compound & system & functional & remark & k$_{B}$ T² d ln k$_{des}$/dT for molecular desorption at 250 °C [eV] & log10 of the rate coefficient for molecular desorption in s⁻¹ at 150 °C & log10 of the rate coefficient for molecular desorption in s⁻¹ at 250 °C & log10 of the rate coefficient for molecular desorption in s⁻¹ at 350 °C \\
\hline
amorphous Si3N4 with 4.3 NH2 and 4.3 NH per nm² & RuO4 adsorbed on a full inhibitor layer of benzotriazole (bound by benzotriazole + NH2* → C6H4N3* + NH3; 3.4 per nm²), 1.16 nm² cell & transition-state theory on HSE06-D3(BJ)//r2SCAN+rVV10 & not checked against measurements; one patch of a glass that a learned potential made; the slab has a lower form; with estimated vibrations & 0.53 & 9.1 & 10.3 & 11.1 \\